Calculated properties

At the transition-state theory on optB88-vdW//r2SCAN+rVV10 level, the reaction O-H* + Ru(cymene)(chd) → O-Ru(chd)(cymene·H)* (Ru(cymene)(chd) = (1,3-cyclohexadiene)(p-cymene)ruthenium) at a full inhibitor layer of acetic acid (bound by AcOH + OH* → C2H3O2* + H2O; 3.4 per nm²), less one molecule per cell, on amorphous SiO2 with 4.1 OH per nm² (1.45 nm² cell, gas at 10 Pa) (remark: not checked against measurements; an unconfirmed saddle; one patch of a glass that a learned potential made; the product can fall back, so it assumes a further step that takes 1 s; the slab has a lower form; with estimated vibrations) shows a log10 of the site-normalized net reaction rate in s⁻¹ at 150 °C, with competing channels neglected of -13.7, a log10 of the site-normalized net reaction rate in s⁻¹ at 250 °C, with competing channels neglected of -14.2 and a log10 of the site-normalized net reaction rate in s⁻¹ at 350 °C, with competing channels neglected of -14.5.